First-principles data

compound & symmetry & functional & E_form [eV atom⁻¹] \\
\hline
MgTeO₃·6H₂O & R3, #146 & r2SCAN+rVV10 & -1.27 \\